DFT results

crystal & symmetry & case & theory & remark & result & measured \\
\hline
hafnium dioxide (HfO2) & Pca2_1 & Nb dopant on a Hf site, 25% Nb & r²SCAN+rVV10 & - & total magnetization of the cell 1 μB; largest atomic spin magnetic moment 0.750 μB & - \\
PtCdAl2 & P-3m1 & - & GGA-PBEsol & - & ΔHf -0.41 eV atom⁻¹ & - \\
orthorhombic barium dibromide & - & I dopant on a Br site (3-fold site), 1 in 16 & HSE06@PBE & - & computed widest gap in the density of states around EF 5.095 eV; computed electronic gap between occupied and empty levels 5.095 eV & - \\
MgTe3 & P-42_1m & (100) surface plane, 3.9 Å film & r2SCAN meta-GGA & - & valence band maximum below the vacuum level 5.05 eV & - \\
Zr2HfPbSi2O12 & C2 & - & GGA-PBE & - & cell volume per atom 21.2 Å3/atom & - \\
Sb4Se3Te3 & P1 & neutral Sb vacancy defect (site 1 of 4), 30-atom cell, from the pure elements & PBE+D3(BJ) & doubtful & E_form 1.57 eV & - \\
TaNbAl6 & C2/m & (010) surface plane, 7.7 Å film & GGA-PBEsol & - & mean density of states in a window of roughly ±0.2 eV centred on EF 0.572 states/eV per atom & - \\
LiPdGa2 & Fm-3m & neutral Pd on the Ga site, 32-atom cell, from the pure elements & SevenNet-l3i5 (machine-learned potential) & - & E_form -0.55 eV & - \\
B2 HfCo & Pm-3m & (110) surface, 11.0 Å film & GGA-PBEsol & not the ground state & surface energy per unit area 1.87 J/m² & - \\
InAlCTe & R3m & (11-20) surface plane, 3.6 Å film & GGA-PBEsol & - & EA 4.14 eV & - \\
W4Se7Te & P3m1 & neutral Se vacancy (site 6 of 7), 36-atom cell & r²SCAN+rVV10 & - & mean radial displacement of the defect's first coordination shell (positive outward) -0.078 Å; maximum change in position of a host atom 0.084 Å & - \\
NbMoS4 & - & freestanding sheet & GGA-PBEsol & doubtful & mean density of states in a window of roughly ±0.4 eV centred on EF 0.461 states/eV per atom & - \\
InSbSTe2 & R3m & freestanding sheet, 2 layers & DFT-LDA & doubtful & electron work function 5.79 eV & - \\
zinc germanium dinitride (ZnGeN2) & R3m & Ag dopant on a Zn site, 14.3% Ag & r²SCAN+rVV10 & - & computed electronic gap between occupied and empty levels 0.000 eV & - \\
NbSb2O7F & Cmmm & - & DFT-LDA & - & ΔHf -2.00 eV atom⁻¹ & - \\
zirconium diphosphide (ZrP2) & Pnma & (010) surface plane, 5.2 Å film & GGA-PBE & - & EA 3.88 eV & - \\
PbGeO4 & Cmmm & (010) surface plane, 6.9 Å film & GGA-PBE & - & mean NN distance 1.990 Å; film thickness t from the outermost nuclear positions 6.173 Å; smallest interatomic separation 1.883 Å & - \\
Ga2PAs & R3m & neutral P vacancy defect (site 2 of 2), 32-atom cell & GGA-PBEsol & - & mean radial displacement of the defect's first coordination shell (positive outward) -0.099 Å; maximum change in position of a host atom 0.351 Å & - \\
dipotassium trisulfide (K2S3) & Cmc2_1 & (100) surface plane, 10.7 Å film & PBE0@PBE & - & EA 2.56 eV & - \\
HfZrSi2O8 & I-4m2 & N dopant on an O site (site 1 of 2), 12.5% N & PBE0@PBE & - & computed widest gap in the density of states around EF 3.006 eV; computed electronic gap between occupied and empty levels 2.784 eV; total magnetization of the cell 1 μB; largest atomic spin magnetic moment 0.279 μB & - \\
KInTe2 & I4/mcm & - & r2SCAN meta-GGA & - & ΔHf -0.89 eV atom⁻¹ & - \\
Mg4Zn3O7 & C2/m & - & r2SCAN meta-GGA & - & hole effective mass (harmonic mean over directions) 1.430 m₀ & - \\
tetragonal Pt3Al & P4/mbm & Zn dopant on a Pt site (site 1 of 3), 4.17% Zn & GGA-PBEsol & - & mean density of states in a window of roughly ±0.4 eV centred on EF 0.450 states/eV per atom & - \\
BaSb2O6 & P-31m & - & DFT-LDA & - & computed widest gap in the density of states around EF 2.710 eV; computed electronic gap between occupied and empty levels 2.710 eV & - \\
InGaSSe & R3m & - & PET-MAD-S 1.6+D3(BJ) (machine-learned potential) & - & bulk modulus K 34 GPa & - \\
ferroelectric LiNbO3 & R3c & (11-20) surface, 5.1 Å film & GGA-PBEsol & - & EA 2.79 eV & LiNbO3 (R3c): electron affinity 1.5 eV \\
SnGeSi14 & Amm2 & - & optB88-vdW & - & computed band gap 0.65 eV & - \\
GaAl4P5 & R3m & - & PET-OMAD-S (machine-learned potential) & without LO-TO splitting & maximum zone-center phonon frequency (no LO-TO splitting) 466 cm-1 & - \\
InGa2N3 & P6_3mc & neutral N vacancy defect (next to 3 Ga and 1 In), 36-atom cell, from the pure elements & SevenNet-0 (machine-learned potential) & - & E_form 2.76 eV & - \\
GaAl5AsP5 & Pmm2 & - & PBE0 & doubtful: it includes the strain energy of another functional's geometry & enthalpy of mixing ΔH_mix from the Pmm2 end members GaAl5As6 and GaAl5P6 4.591 meV/atom & - \\
CdMg4ZnSe6 & P3m1 & - & HSE03 & - & computed band gap 2.50 eV & - \\
WMo & Cmmm & (010) surface plane, 6.7 Å film & RPBE & - & electron work function 4.61 eV & - \\